Computed values

With r²SCAN+rVV10, we obtain for Cs₆Te₂Se (Immm) a volume of 54.6 Å³/atom.
Calculations on the 99Ru Mössbauer spectrum of VRu₂Rh₅ (Fmm2) with DFT-r2SCAN yield an isomer shift against Ru metal (Ru) of -0.03 mm/s, a quadrupole coupling (Ru) of -0.14 mm/s, a field gradient Vzz (Ru) of -1.85 ×10²¹ V/m² and a field gradient's asymmetry (Ru) of 0.00.
Calculations on Ni₅InGa₂ (I4/mmm) with DFT-r2SCAN yield a formation energy of -0.23 eV/atom.
Calculations on CaCuGe₃ (P2/m) with DFT-r2SCAN yield a formation energy of -0.31 eV/atom.
Calculations on Cr₈Ir (I4/mmm) with DFT-r2SCAN yield a largest spin moment within a sphere of 2.57 μB and a best other order less best altermagnet of -370 meV per magnetic atom.
Calculations on C₃H₄Cl₂CuN₂S (P2₁/c) with r²SCAN+rVV10 yield a magnetic moment of 0.00 μB/atom.
Calculations on Ca2PdZn5 (Cmcm) with DFT-r2SCAN yield a resistivity times mean free path along worst axis of 19.9 ×10⁻¹⁶ Ω m².
With DFT-r2SCAN, we obtain for Ag₈In₂Ga (C2/m) an elastic constant (C44) of 39.3 GPa, an elastic constant (C55) of 12.0 GPa, an elastic constant (C66) of 36.6 GPa, an elastic constant (C15) of -10.3 GPa, an elastic constant (C25) of -2.4 GPa and an elastic constant (C35) of 12.0 GPa.
With r²SCAN + spin-orbit coupling, we obtain for Ti2FeNi (P4/mmm) a spin magnetisation of 0.11 T.
With DFT-r2SCAN, we obtain for Sr₂CaAu₄Zn₃ (P-4m2) a colour CIELAB (L*) of 85, a colour CIELAB (a*) of 2, a colour CIELAB (b*) of 2 and a colour CIELAB (C*) of 2.
Calculations on BaCaTiO₄ (P2₁/m) with DFT-r2SCAN yield a formation energy of -3.26 eV/atom.
Calculations on CdCN₂ (R-3m) with DFT-r2SCAN yield an elastic constant (C11) of 121 GPa, an elastic constant (C12) of 61.4 GPa, an elastic constant (C13) of 80.7 GPa, an elastic constant (C33) of 270 GPa, an elastic constant (C44) of 10.2 GPa and an elastic constant (C14) of -0.6 GPa.
Calculations on Mg₂HfIn (P4/mmm) with DFT-r2SCAN yield a colour CIELAB (L*) of 79, a colour CIELAB (a*) of -3, a colour CIELAB (b*) of 3 and a colour CIELAB (C*) of 4.
Calculations on VOF₂ (P1) with DFT-HSE06 yield a sizes of the largest moments within atomic spheres (V) of 1.44 μB and a sizes of the largest moments within atomic spheres (O) of 0.16 μB.
With r²SCAN+rVV10, we obtain for C₁₂H₁₁N₂O₈V (P2₁/m) an electrons per atom (filled shells, N 2p) of 3.5, a band centre from the valence band top (filled shells, N 2p) of -5.64 eV, an electrons per atom (filled shells, H 1s) of 0.6, a band centre from the valence band top (filled shells, H 1s) of -6.25 eV, an electrons per atom (filled shells, V 3d) of 3.0 and a band centre from the valence band top (filled shells, V 3d) of -3.22 eV.
With DFT-r2SCAN, we obtain for PtZnGa (P4/nmm) a unscreened plasma energy of free electrons of 7.85 eV, a least unscreened plasma energy over polarisations of 7.45 eV, a lowest plasmon of 14.69 eV, a plasmonic quality −ε1/ε2 at 633 nm of 2.1, a sunlight absorbed by an opaque piece of 21 % and a daylight through a 10 nm film of 36 %.
With DFT-r2SCAN, we obtain for TaV₂Ga₂ (P4/mbm) a mean Bader charge (Ta) of 0.41 e, a mean Bader charge (V) of 0.77 e and a mean Bader charge (Ga) of -0.98 e.
With r²SCAN+U, we obtain for Ce₂I₃Cl₃ (P-6) a mean Bader basin volume (Ce) of 20.6 Å³, a mean Bader basin volume (I) of 43.0 Å³ and a mean Bader basin volume (Cl) of 27.1 Å³.
Calculations on CaIrPtGe₂ (P4/nmm) with DFT-r2SCAN yield a reflectance (450 nm) of 49 %, a reflectance (550 nm) of 53 %, a reflectance (633 nm) of 57 % and a reflectance (650 nm) of 58 %.
With r²SCAN+U, we obtain for MgMnV2O6 (Cm) a mean Bader basin volume (Mg) of 5.0 Å³, a mean Bader basin volume (Mn) of 11.8 Å³, a mean Bader basin volume (V) of 8.1 Å³ and a mean Bader basin volume (O) of 17.4 Å³.
With r²SCAN+U, we obtain for Ni₂FeO₂(BO₃) ludwigite a shear modulus of 83.2 GPa, a Young's modulus of 218 GPa, a Poisson ratio of 0.31, a density of 5.16 g/cm³, a hydrostatic bulk modulus of 189 GPa and a universal anisotropy index of 0.68. When it is measured, the density is 5.19 g/cm³ (bonaccordite).
Calculations on Ba₂Mg₂Bi₃ (C2/m) with r²SCAN+rVV10 yield a mean Bader basin volume (Ba) of 30.3 Å³, a mean Bader basin volume (Mg) of 8.9 Å³ and a mean Bader basin volume (Bi) of 57.3 Å³.
With DFT-r2SCAN, we obtain for Cs₂PO₃F (Pnma) an energy above hull of 0.0 meV/atom, a cohesive energy of 4.63 eV/atom and a density of 4.12 g/cm³.
Calculations on YNi5Si3 (Pnma) with DFT-r2SCAN (remark: metallic, and in good metals electrons carry most of the heat) yield a bulk over shear modulus of 2.36, a longitudinal sound speed of 6.43 km/s, a transverse sound speed of 3.35 km/s, a mean sound speed of 3.75 km/s, a Debye temperature of 477 K and a minimum lattice thermal conductivity of 1.3 W/(m K).